Calculated properties

- Mg atom occupying an Ta site in amorphous Ta₇₅Si₂₅, averaged over sites: RPBE on r2SCAN geometries (remark: not checked against measurements; a learned potential made the glass; sites were chosen for an easy hop of the host's atom) binding energy to a neighbouring Ta vacancy (positive if they attract) 0.36 eV
- B on Ta's site in amorphous TaC, mean over sites: DFT-r2SCAN (remark: not checked against measurements; a learned potential made the glass; some hops differ from the host atom's; sites were chosen for an easy hop of the host's atom) binding energy to a neighbouring Ta vacancy (positive if they attract) 0.02 eV, activation energy of the vacancy hop relative to Ta's own (barrier difference less binding) -0.61 eV
- Pt atom occupying an Ta site in amorphous Ta₅₀Si₂₀N₃₀, averaged over sites: PBEsol on r2SCAN geometries (remark: not checked against measurements; a learned potential made the glass; sites were chosen for an easy hop of the host's atom) binding energy to a neighbouring Ta vacancy (positive if they attract) 0.16 eV